First-principles data

hybrid DFT (HSE06) gives a zinc interstitial in NaZnP in P4/nmm a double donor level (+1/+2) above E$_{v}$ of 0.57 eV, a double donor level (+1/+2) below E$_{c}$ of 1.20 eV, a donor level (0/+1) above E$_{v}$ of 0.95 eV and a donor level (0/+1) below E$_{c}$ of 0.82 eV.
r²SCAN with HSE06 band edges predicts that a carbon-for-gallium substitution in OsGa$_{3}$ in P4$_{2}$/mnm (Wyckoff 4c, x = 0, y = 0.5, z = 0) has a donor level (0/+1) above E$_{v}$ of 1.14 eV and a donor level (0/+1) below E$_{c}$ of 0.01 eV.
DFT (r2SCAN) gives a pair made of a phosphorus-for-silicon substitution and a silicon-on-nitrogen antisite defect in beta-trisilicon tetranitride in P6$_{3}$/m (remark: P_Si–Si_N(-2) can rearrange into a lower defect; some electrons of P_Si–Si_N(-3) may be the host's own; P_Si–Si_N can rearrange into a lower defect) a triple acceptor level (-3/-2) above E$_{v}$ of 4.63 eV.
r²SCAN with HSE06 band edges gives N on S's site in Ag2Al2SeS3 in C2 (site 2b at 0 0.72 0.5) an acceptor level (-1/0) above E$_{v}$ of 0.84 eV and an acceptor level (-1/0) below E$_{c}$ of 2.07 eV.
r²SCAN with HSE06 band edges gives an aluminum-for-titanium substitution in CaSc$_{2}$TiO$_{6}$ in R3 (remark: further charges may be stable) an acceptor level (-1/0) above E$_{v}$ of 1.16 eV and an acceptor level (-1/0) below E$_{c}$ of 4.04 eV.
DD-RSH-CAM gives a nickel-for-arsenic substitution in CsAsSe$_{2}$ in Pbca (remark: further charges may be stable) a transition level (-1/+1) above E$_{v}$ of 0.33 eV and a transition level (-1/+1) below E$_{c}$ of 2.18 eV.
r²SCAN with HSE06 band edges gives a carbon-for-phosphorus substitution in BeSiP$_{2}$ in I$\bar{4}$2d an acceptor level (-1/0) above E$_{v}$ of 0.09 eV and an acceptor level (-1/0) below E$_{c}$ of 1.78 eV.
hybrid DFT (HSE06) predicts that a zirconium interstitial in Ba$_{2}$Zr$_{7}$O$_{16}$ in R$\bar{3}$ (remark: further charges may be stable) has a donor level (0/+1) above E$_{v}$ of 4.64 eV and a donor level (0/+1) below E$_{c}$ of 0.78 eV.
hybrid DFT (HSE06) predicts that a chlorine-for-oxygen substitution in zinc orthosilicate phase III (8d site (0.16, 0.55, 0.8)) has a donor level (0/+1) above E$_{v}$ of 4.58 eV and a donor level (0/+1) below E$_{c}$ of 0.12 eV.
DD-RSH-CAM gives an antimony-for-germanium substitution in olivine-type Mg$_{2}$GeS$_{4}$ a donor level (0/+1) above E$_{v}$ of 2.69 eV, a donor level (0/+1) below E$_{c}$ of 1.57 eV, an acceptor level (-1/0) above E$_{v}$ of 2.84 eV and an acceptor level (-1/0) below E$_{c}$ of 1.42 eV.
r²SCAN+rVV10 with HSE06 band edges predicts that a nitrogen-for-tellurium substitution in CaYCuTeSe$_{2}$ in Cmcm has an acceptor level (-1/0) above E$_{v}$ of 0.25 eV and an acceptor level (-1/0) below E$_{c}$ of 1.21 eV.
hybrid DFT (HSE06) gives an aluminum-for-titanium substitution in barium metatitanate in C222$_{1}$ (crystallographic site 4a located at 0.03, 0, 0) a transition level (-1/+1) above E$_{v}$ of 0.68 eV and a transition level (-1/+1) below E$_{c}$ of 2.92 eV.
hybrid DFT (HSE06) gives F on S's site in kesterite Ag2ZnGeS4 in I-4 a transition level (-1/+1) above E$_{v}$ of 1.56 eV and a transition level (-1/+1) below E$_{c}$ of 0.59 eV.
r²SCAN with HSE06 band edges gives a germanium vacancy defect in silver gallium germanium sulfide in I$\bar{4}$ a transition level (0/+2) above E$_{v}$ of 0.67 eV, a transition level (0/+2) below E$_{c}$ of 2.40 eV, a transition level (-4/-3) above E$_{v}$ of 2.62 eV and a transition level (-4/-3) below E$_{c}$ of 0.45 eV.
r²SCAN+rVV10 with HSE06 band edges gives Se on As's site in As2SO6 in P21212 a donor level (0/+1) above E$_{v}$ of 2.54 eV, a donor level (0/+1) below E$_{c}$ of 3.26 eV, an acceptor level (-1/0) above E$_{v}$ of 2.64 eV, an acceptor level (-1/0) below E$_{c}$ of 3.16 eV, a transition level (-3/-1) above E$_{v}$ of 3.62 eV and a transition level (-3/-1) below E$_{c}$ of 2.17 eV.
r²SCAN with HSE06 band edges gives a gallium-for-germanium substitution in Ba$_{2}$Ge in Pnma an acceptor level (-1/0) above E$_{v}$ of 0.30 eV and an acceptor level (-1/0) below E$_{c}$ of 0.01 eV.
r²SCAN+rVV10 with HSE06 band edges gives a lithium-for-cadmium substitution in HgCd$_{3}$Te$_{4}$ in I$\bar{4}$2m (Wyckoff 2b, (x, y, z) = (0, 0, 0.5)) an acceptor level (-1/0) above E$_{v}$ of 0.04 eV and an acceptor level (-1/0) below E$_{c}$ of 1.11 eV.
DFT (r2SCAN) gives In on Si's site next to interstitial Cu in diamond cubic Si in Fd-3m (remark: at or just beyond a band edge in HSE06) a donor level (0/+1) above E$_{v}$ of -0.09 eV.
hybrid DFT (HSE06) gives an oxygen interstitial in Ba$_{2}$Hf$_{3}$O$_{8}$ in C2/m (remark: further charges may be stable) an acceptor level (-1/0) above E$_{v}$ of 2.65 eV, an acceptor level (-1/0) below E$_{c}$ of 3.06 eV, a double acceptor level (-2/-1) above E$_{v}$ of 3.08 eV and a double acceptor level (-2/-1) below E$_{c}$ of 2.62 eV.
hybrid DFT (HSE06) gives Se on Te's site in pyrite-type MgTe2 in Pa-3 an acceptor level (-1/0) above E$_{v}$ of 1.62 eV, an acceptor level (-1/0) below E$_{c}$ of 0.20 eV, a double acceptor level (-2/-1) above E$_{v}$ of 1.76 eV and a double acceptor level (-2/-1) below E$_{c}$ of 0.06 eV.
r²SCAN with HSE06 band edges predicts that Se on Sb's site in NbFeSb in F-43m has a donor level (0/+1) above E$_{v}$ of 1.26 eV and a donor level (0/+1) below E$_{c}$ of 0.00 eV.
r²SCAN+rVV10 with HSE06 band edges predicts that a silicon vacancy defect in Ge$_{2}$SiS$_{4}$ in P2$_{1}$/c (remark: further charges may be stable) has a transition level (0/+2) above E$_{v}$ of 0.73 eV, a transition level (0/+2) below E$_{c}$ of 2.31 eV, a transition level (-2/0) above E$_{v}$ of 1.10 eV, a transition level (-2/0) below E$_{c}$ of 1.94 eV, a transition level (-4/-2) above E$_{v}$ of 1.74 eV and a transition level (-4/-2) below E$_{c}$ of 1.31 eV.
r²SCAN with HSE06 band edges predicts that an oxygen vacancy defect in TiNb$_{3}$O$_{6}$ in R$\bar{3}$ (Wyckoff position 18f (0.03, 0.21, 0.67)) has a donor level (0/+1) above E$_{v}$ of 0.31 eV and a donor level (0/+1) below E$_{c}$ of 1.05 eV.
r²SCAN with HSE06 band edges predicts that an oxygen-for-fluorine substitution in alpha-aluminium trifluoride has a donor level (0/+1) above E$_{v}$ of 1.89 eV, a donor level (0/+1) below E$_{c}$ of 8.62 eV, an acceptor level (-1/0) above E$_{v}$ of 5.23 eV and an acceptor level (-1/0) below E$_{c}$ of 5.28 eV.